First-principles data

Q: What does r²SCAN+D3(BJ) give for C2H6Cl5SeTa in Cmc21 (at 1 GPa)?
A: The hole eff. mass (directional harmonic avg.) is 3.586 m_e.

Task: estimate the r2SCAN result for Ta$_{6}$V$_{2}$Pd in Immm (+1% uniaxial deformation along [010]).
Answer: longest Ta–neighbour distance in the first coordination sphere 3.284 Å and average Poisson strain -0.323 %

Task: estimate the PBEsol result for HfTi$_{3}$CN$_{2}$ in P1.
Answer: DOS within ~0.4 eV of E$_{F}$ 0.348 states/eV per atom

Task: estimate the r2SCAN result for Nb$_{3}$CoNi$_{2}$Si$_{3}$ in P3m1 (-1% equibiaxial strain in (0001)).
Answer: cell volume per atom 14.8 Å^3/atom

Task: estimate the PET-OMAD-S (machine-learned potential) result for Ba$_{3}$In$_{2}$Ge$_{4}$ in C2/m.
Answer: enthalpy of formation -0.52 eV atom⁻¹

Task: estimate the r2SCAN result for Ta$_{2}$Co$_{2}$AlAs in Pmm2.
Answer: E − E(I$\bar{4}$2d ordering) 4.911 meV/atom

Q: What does PBEsol give for Ti$_{3}$WCu$_{2}$ in P4/mmm?
A: The cell volume per atom is 14.6 Å^3/atom.

Task: estimate the HSE06 result for Ca$_{2}$MgHgBi$_{4}$ in I$\bar{4}$m2.
Answer: calculated bandgap energy 0.00 eV